Crystal & Symmetry & Theory & Remark & Result \\
\hline
RbKAuAs & P21/m & PBEsol & - & volume 30 Å³/atom \\
W3Rh & Immm & r2SCAN & - & formation energy 0.2 eV/atom \\
PbB2SnO6 & R-3 & r2SCAN & without LO-TO splitting & highest zone-center phonon frequency 1233 cm-1 \\
TiNbAl4 & F-43m & r2SCAN & - & electron-phonon coupling constant λ 0.278; electrons' mean free path at 300 K 7.844 nm \\
Mg2Zn4Se5Te & P3m1 & HISS & - & calculated smallest direct gap 2.034 eV; hole mass (harmonic mean over directions) 0.340 m_e \\
ordered CuS0.4Se0.2Te0.4 & R3m & PBEsol & - & density of states within about 0.2 eV of the Fermi level 0.711 states/eV per atom \\
Sc2Se3 & P21/m & r2SCAN & - & mean distance from the Se site to its first shell of neighbours 2.726 Å \\
LuMoO4Br & P-1 & r2SCAN & - & lowest optical phonon at the zone centre (negative if imaginary) 49.67 cm⁻¹ \\